First-principles data

compound & symmetry & method & result \\
\hline
Cu4Ti5As4 & I4/m & r2SCAN & net moment 0.00 μB/atom \\
NiSc2 & Pnma & r2SCAN & energy of formation -0.34 eV/atom \\
MnCaSr3O5 & C2/m & r2SCAN+U & density 4.80 g/cm³; energy above competing phases 69 meV/atom \\
TaLi2CsS4 & Ama2 & r2SCAN+rVV10 & net moment 0.00 μB/atom \\